{"formula": "orthorhombic Ag₂CdGeTe₂Se₂", "sg": "Fmm2, No. 42", "case": "holes in the valence band", "xc": "r2SCAN + spin-orbit coupling", "remark": "The undoped crystal's own electrons and holes change the coefficient by 10 μV/K or more up to 10¹⁹ per cm³ at 300 K, up to 10²⁰ at 600 K and up to 10²⁰ at 900 K, and the second set's often at heavier doping and lower temperature too. Those values, of which some even have their sign reversed, hang on the gap, and on giving electrons and holes the same relaxation time. r2SCAN usually makes a gap too narrow. HSE06 gives these bands a gap of 0.41 eV", "highest power factor over relaxation time (300 K) [×10¹⁰ W/(m K² s)]": 16, "highest power factor over relaxation time (600 K) [×10¹⁰ W/(m K² s)]": 36, "highest power factor over relaxation time (900 K) [×10¹⁰ W/(m K² s)]": 49}
{"formula": "Ba5B4O10F2", "sg": "C2/c", "case": "holes", "xc": "r2SCAN + spin-orbit coupling", "remark": "The holes are so heavy that they may hop rather than move in bands, which the calculation assumes", "Seebeck coefficient at 300 K (doping 1e+18 per cm³) [μV/K]": 685, "Seebeck coefficient at 300 K (doping 1e+19 per cm³) [μV/K]": 487, "Seebeck coefficient at 300 K (doping 1e+20 per cm³) [μV/K]": 289, "Seebeck coefficient at 300 K (doping 1e+21 per cm³) [μV/K]": 95}
{"formula": "Sr2SnS4", "sg": "Ama2", "xc": "r2SCAN", "band edge's slope at 300 K (conduction edge at a fixed lattice) [meV/K]": -0.73, "band edge's zero point shift (conduction edge at a fixed lattice) [meV]": -139, "band edge's shift at 300 K (conduction edge at a fixed lattice) [meV]": -283}
{"formula": "BiCuPtS3", "sg": "P212121", "xc": "r2SCAN", "largest shear thickness coupling k2 [%]": 0.1, "largest clamped film e31f [C/m²]": 0.19, "largest harvesting figure [GPa]": 0.15}